[rev-vdW-DF2] the reaction SiOH* → OH* + Si* on Ru(0001): d(O–Si) at the transition state for the bond being cleaved = 2.37 angstrom, magnitude of the TS imaginary frequency with the slab atoms held fixed = 97 cm⁻¹, net Bader charge on the adsorbate in the activated complex = 0.08 e, zero-point energy correction to the forward activation energy = -0.02 eV
[RPBE at r2SCAN's lattice] IGZO (P2/m), O-Hf pair (O(i)–Hf(In)), Ga and Zn ordered in rows, charge +1, C1 but nearly Cs symmetry, local vibrational mode: the only one, mainly a stretch of O-O (remark: its lab check passed, but had no case like this): wave number within the harmonic approximation = 945 cm⁻¹